Calculated properties

CCSD(T)//ωB97X-D3(BJ) gives the CClI2⁻ + F dissociation channel of electron attachment to an isolated CFClI2 molecule (remark: not checked against measurements) a 0 K thermochemical threshold energy of 1.92 eV.

B2GP-PLYP-D3(BJ)//ωB97X-D3(BJ) gives gaseous PH(NH2) (name: amidohydridophosphorus) (remark: not checked against measurements; a structure keeps a stray imaginary mode) an ionization energy without geometry relaxation of 7.43 eV, an adiabatic ionization potential of 7.36 eV and an adiabatic EA of 0.45 eV.

r²SCAN on r²SCAN+rVV10 geometries predicts that an isolated slab with 6 metal-atom layers built from bulk ferroelectric Pca21 Hf0.5Zr0.5O2 in the (100) orientation (polar axis c, Hf and Zr in alternate planes, 1×2 cell, bare, doped with 2 Gd for Hf and 1 O vacancy per 51 Å² cell, dopants in the middle layers) (remark: not checked against measurements; the doped film is only metastable; its sign can depend on which middle layer the dopants took) has a change with doping in E_vac(high) − E_vac(low), with high and low denoting the faces as ranked before doping of -0.44 eV.

r²SCAN+rVV10 gives the etch step (*O)2SiF2 + NH3(g) → (*O)SiF2(NH2) + *OH (NH3 breaking the Si-O back bond; once the site has reacted with 1 HF) on amorphous SiO2 with 4.1 OH per nm² (at the Si that starts bonded to F at 1.57, F at 1.58, O at 1.59 and O at 1.61 Å, whose 1.59 Å bond breaks, 1.45 nm² cell) (remark: one patch of a glass that a learned potential made; one site of one small amorphous model; other bonds change too; the surface is metastable, as it has a lower form; charges from the smooth valence density) a sum of the Bader charges of the atoms from the gas phase (products adsorbed) of -0.03 e.

ωB97M-V//PBE0-D3(BJ) predicts that the gas-phase reaction ZrFCl3 → ZrFCl2 + Cl (remark: not checked against measurements) has a bond dissociation enthalpy, ΔH_298 of 479.0 kJ mol⁻¹, a G(products) − G(reactants) at 298 K and 1 bar of 437 kJ mol⁻¹, a G(products) − G(reactants) at 500 K and 1 bar of 408 kJ mol⁻¹ and a G(products) − G(reactants) at 700 K and 1 bar of 380 kJ mol⁻¹.

RPBE on rescaled r²SCAN geometries gives a free-standing 1.01 nm diameter [100] nanowire of Mo in Im-3m (16 atoms per repeat) (remark: not checked against measurements) a formation energy per atom relative to the parent bulk crystal at 0 K of 1.096 eV per atom and an excess energy per unit nominal surface area at 0 K of 2.78 J m⁻².

r²SCAN+rVV10 gives a Cl atom (bonded to 3 Ru of the surface) of reacted SiMe2Cl2 (split into C2H6ClSi (on Ru) and Cl (on Ru)) on clean (0001) surface of ruthenium (adsorbed at an areal density of 0.99/nm²) (remark: other products may be lower) a distance from Cl to the nearest surface Ru atom of 2.46 Å, a Cl-Ru bond length to surface (max) of 2.49 Å and a perpendicular height above the outermost heavy atom of the adsorbate-free substrate of 1.9 Å.

HSE gives near-interface H interstitial in Si4O5N2/Si(001) (interface 1, 1.3 Å deep in Si, 1 bonded Si neighbours when charged +1, 1 when charged -1) (remark: one site in one model; one charge is only metastable; includes a wider rearrangement of the stack; a lower state of another sort isn't counted; not converged with the cell's size; its depth differs with its charge; this method missed its lab check; includes rebonding) a configuration coordinate displacement ΔQ for the 0/-1 transition of 10.4 amu^½ Å.

rev-vdW-DF2//r²SCAN+rVV10 gives the reaction Ge2H6(g) → Ge2H5* + H* (dissociative adsorption; Ge2H5 goes to the Ge atom and H to the Si atom) at the two atoms of one dimer (bare Si and bare Ge) on 2×1-reconstructed clean Si(001) (2.36 nm² simulation cell) (remark: not checked against measurements) a pre-reaction adsorption energy, negative when bound of -0.72 eV and a reaction energy ΔE, separated reactants → product of -2.19 eV.

RPBE ΔSCF on r²SCAN+rVV10 geometries gives a C atom (in C2H5S; bonded to 2 H, C and S) of reacted EtSH (split into C2H5S (on Ta) and H (on Ta)) on clean (110) surface of tantalum (adsorbed at an areal density of 0.81/nm²) (remark: its lab check passed, but had no case like this; other products may be lower) a C 1s core-level binding energy relative to EF (calibrated against one experimental peak) of 285.03 eV.

B2GP-PLYP-D3(BJ)//ωB97X-D3(BJ) gives the gas-phase ion-pair formation e⁻ + WO2(OH)(OtBu) → WO2(OH)⁻ + OtBu⁺ (rearranged) + e⁻ (remark: not checked against measurements) a 0 K thermochemical threshold energy of 8.74 eV.

r²SCAN+SOC + Boltzmann transport with a constant mean free path gives CdCu2 Laves phase in P6_3/mmc (crystal structure from r2SCAN) (remark: the same calculation in r2SCAN missed its lab check) a Hall carrier concentration nH at 295 K (from the magnitude of the mean RH) of 9.78 ×10²² cm⁻³ and a μH/λ at 295 K (mean free path λ in nm) of 0.669 cm² V⁻¹ s⁻¹.

r²SCAN+rVV10 gives single V atom on freestanding monolayer h-BN with a tetravacancy (one N and its three nearest neighbours missing) (where the adatom comes to rest) a QTAIM charge of V of 1.81 e, a V magnetic moment (Hirshfeld) of 1.53 Bohr magnetons, a net spin magnetization of 3 Bohr magnetons and a shortest V-N distance of 1.84 Å.

B3LYP-D4/C-PCM with no outer waters gives [Ni(OH)2(H2O)4] dissolved in water (geometry: octahedral, multiplicity: 3) an O-H bond distance (most positive H) of 0.971 Å, a zero-point energy of 319.6 kJ mol⁻¹ and a coordination number of the Ni center of 6.

HSE06 on r²SCAN geometries gives an O atom (bonded to 3 In; 3.89 Å from the defect) at interstitial H (charge -1; as H on metal; nearest metals In at 1.9 Å, In at 1.9 Å, Zn at 2.8 Å, Zn at 2.9 Å and In at 3.1 Å) in amorphous In-Zn oxide (In:Zn = 5:1) (remark: such values missed their lab check; a learned potential made the glass; usually not the lowest form at this charge; includes a lasting rearrangement of the glass) a ¹⁷O quadrupolar coupling constant C_Q of 4.98 MHz.

HSE06 on r²SCAN+rVV10 geometries predicts that antipolar orthorhombic Hf0.5Zr0.5O2 (Pbca) with 6.25 cat.% La, 3.12 cat.% Si and charge-compensating oxygen vacancies (1.56% of O sites) (unstressed, disorder represented by a single Zr15Hf14La2SiO63 quasirandom cell) (remark: not checked against measurements) has a calculated band gap (counting any defect levels) of 5.3 eV.

r²SCAN+rVV10 on rev-vdW-DF2 geometries gives single Pt atom on free-standing monolayer 1H-TaS2 with one S of the top layer substituted by O (remark: not checked against measurements; noisy, as this method makes the sheet falsely magnetic) an activation energy for passing through the sheet from above, starting from the landing site of 2.11 eV, a crossing barrier from the lower face to the upper face, with the landed adatom as initial state of 2.66 eV and a barrier to cross the sheet from its most stable binding site of 2.66 eV.

LDA gives Pbca HfO2 doped with 6.25% Si on the cation sublattice plus 3.12% uncompensated vacancies on the O sublattice (unstressed, disorder represented by a single Hf30Si2O62 quasirandom cell) (remark: not checked against measurements) a pseudocubic short-axis length of 4.927 Å, an intermediate pseudocubic lattice constant of 5.001 Å and a maximum pseudocubic lattice parameter of 5.150 Å.

r²SCAN+rVV10 predicts that the Au adatom on freestanding monolayer buckled arsenene (remark: not checked against measurements) has a binding energy of the free neutral atom to the sheet (positive if bound) of 1.75 eV.

harmonic transition-state theory on r²SCAN+rVV10//rev-vdW-DF2 predicts that the reaction CH3NC(CH3)(O)NCH3* → Me-amd* + O* on Cu(111) (Me-amd: N,N'-dimethylacetamidinate) (remark: the same calculation in rev-vdW-DF2 missed its lab check on barriers) has a log10 of the rate constant of the forward reaction in s⁻¹ at 200 °C of 11.9, a log10 of the rate constant of the forward reaction in s⁻¹ at 300 °C of 12.1, a log10 of the rate constant of the forward reaction in s⁻¹ at 400 °C of 12.3 and a common logarithm of the rate constant of the back reaction in s⁻¹ per site, at 300 °C and unit coverages of -0.6.

ωB97M-V//r²SCAN+rVV10 gives hydroxylated monoclinic HfO2(-111) with 2.3 terminal OH, 2.3 bridging OH and 2.3 H2O per nm², with O2 adsorbed (molecular adsorption, coverage 0.76 nm⁻²) (remark: not checked against measurements) an E_ads (negative for stable adsorption) of -0.21 eV.

LDA gives Gd-doped tetragonal (P42/nmc) Hf0.5Zr0.5O2 with Gd on 6.25% of cation sites and compensating vacancies on 1.56% of O sites (0% biaxial strain relative to the polar phase's (111) plane, lowest-energy orientation for this phase, one Hf15Zr15Gd2O63 SQS cell) (remark: not checked against measurements; the tetragonal cell is distorted, and is tetragonal only on average) a tr(ε∞)/3 of 5.31.

PBEsol on HSE06 geometries gives substitutional Cu on the Zr site in monoclinic ZrO2 in P2_1/c (charge +2, spin 3/2, about C1 symmetry, nucleus: Zr with 7 O at 2.04 to 2.36 Å, 2.36 Å from the atom with the most spin) (remark: a lower, rearranged state exists; the ground state is unsure) a Voronoi spin population of the atom of -0.014 electrons.

r²SCAN+rVV10 predicts that La-substituted polar orthorhombic ZrO2 with La on 6.25% of cation sites and 1.56% of the O sites vacant to compensate it (unstressed, disorder represented by a single Zr30La2O63 quasirandom cell) has an average Bader charge of La of 2.14 e, an average Bader charge of Zr of 2.68 e and an average Bader charge of O of -1.35 e.

B3LYP-D4/C-PCM with 12 explicit outer waters predicts that the [TiF(OH)4(H2O)]⁻ anion in water (octahedral, S = 0) has an average titanium–fluorine bond length of 1.952 Å, a mean Ti–OH bond distance of 1.895 Å, a d_avg(Ti–OH₂) of 2.595 Å, a number of H-bonds donated by the solute to the outer waters of 5 and a H-bond count with outer waters (solute as acceptor) of 9.

LAK on r²SCAN geometries gives an O atom (bonded to 3 In and 1 Ga at 1.87 to 2.61 Å) in amorphous In-Ga-Zn oxide (In:Ga:Zn = 5:1:6) (defect-free, quenched sample 1) (remark: such values missed their lab check; a learned potential made the glass) a ¹⁷O quadrupolar coupling constant C_Q of 3.12 MHz.

LAK on r²SCAN geometries predicts that an In atom (neighbours O at 2.15, 2.18, 2.18, 2.20, 2.23 and 2.41 Å; nearest metal Zn at 3.11 Å; 5.15 Å from the defect) at an O vacancy (charge +1; the missing O was bonded to 2 In and 1 Zn; nearest metals In at 1.5 Å, In at 2.5 Å, Zn at 2.7 Å, Ga at 3.2 Å and In at 3.5 Å) in amorphous InGaZnO_x (In/Ga/Zn molar ratio 3/1/1) (remark: a learned potential made the glass; this form is never the stable one in HSE06) has a local s spin magnetization inside the PAW sphere of 0.003 electrons, a p component of the local spin magnetization in the PAW sphere of 0.002 electrons and a nd↑ − nd↓ in the atom's PAW sphere of 0.001 electrons.

r²SCAN + T-matrix and Boltzmann transport predicts that Cr on C's site in 4H-SiC in P63mc (4H polytype, quasi-cubic (k) C site, charge +1, 3 unpaired electrons, Cr relaxed off the site, like an interstitial beside a vacancy, no free-carrier scattering, 1e20 defects/cm³, averaged over directions) (remark: this method missed its lab check on dopants that give free carriers; leaves out scattering by the defect's spin or reorientation) has a LTC at 300 K with the defect modelled solely by its mass difference ΔM of 248 W m⁻¹ K⁻¹.

ωB97M(2) with measured sublimation enthalpies and rev-vdW-DF2's formation energy of the solid predicts that the reaction Ti(CH3)2Cp2(g) + 2 SiH3CH3(g) → TiSi2(s) + 14/5 CpH(g) + 28/5 H2(g) (remark: the same calculation in ωB97M-V missed its lab check) has a 298 K reaction enthalpy of 2.58 eV.

HSE gives wurtzite GaN with Sb on 8.33% of the cation sites (stress-free, one quasi-random Ga44Sb4N48 cell) (remark: not checked against measurements) a cell length a of 3.225 Å and a lattice constant c of 5.241 Å.

B2GP-PLYP-D3(BJ)//ωB97X-D3(BJ) gives the RuF5⁻ + F dissociation channel of electron attachment to an isolated RuF6 molecule (remark: not checked against measurements; a ground state's spin is unsure) a 0 K thermochemical threshold energy of -2.68 eV.

LAK on r²SCAN geometries predicts that an In atom (bonded to 5 O and 1 H; to 6 O without the defect; 2.25 Å from the defect) at an O vacancy holding one H (charge -1; as H on metal; the missing O was bonded to 3 In and 1 Ga; nearest metals In at 2.1 Å, In at 2.3 Å, Ga at 2.4 Å, In at 2.6 Å and Ga at 3.7 Å) in amorphous InGaZnO4 (remark: such values missed their lab check, which had only other elements; a learned potential made the glass; metals trap two of the electrons, and in HSE06 such forms are almost never as stable as charge +1) has a C_Q (e²qQ/h) of ¹¹⁵In of 311 MHz.